Task: estimate the rev-vdW-DF2 result for subsurface interstitial B under the Si-terminated tetragonal WSi2(112) surface (1.2 B atoms/nm², most stable site 2.15 to 4.3 Å deep).
Answer: height of B above the clean surface's top atoms -2.99 Å, distance from B to the nearest Si 2.00 Å, distance from B to the nearest W 2.40 Å and Bader charge of B -1.68 e

Q: What does rev-vdW-DF2 give for atomic B on the Co/Si-terminated CoSi2(110) surface (1.2 B atoms/nm², most stable site)?
A: The height of B above the clean surface's top atoms is 0.93 Å, the distance from B to the nearest Si is 1.91 Å, the distance from B to the nearest Co is 1.99 Å and the Bader charge of B is -1.13 e.

Task: estimate the rev-vdW-DF2 result for the transition state of B penetration into the stepped Rh(211) surface (between the most stable adsorbed and absorbed (≤ 2.15 Å deep) states of B, at 1.4 atoms/nm²).
Answer: height of B above the clean surface's top atoms -1.45 Å, distance from B to the nearest Rh 1.88 Å and Bader charge of B 0.57 e